Computed values

rhombohedral NaAg₃Sb₄Se₇S (R3m, rhombohedral); PBEsol; energy relative to the composition-weighted average of Ag₄Sb₄Se₇S and Na₄Sb₄Se₇S in their R3m forms: 12.69 meV atom⁻¹
monoclinic In₆Se₅S (Cm, monoclinic); PBE+D3(BJ); lattice parameter along the a axis: 20.84 angstrom; lattice constant b: 4.014 angstrom; cell length c: 8.582 angstrom; ρ: 5.359 g/cm3; mean nearest-neighbour distance: 2.629 angstrom; β (conventional cell): 105.6 degrees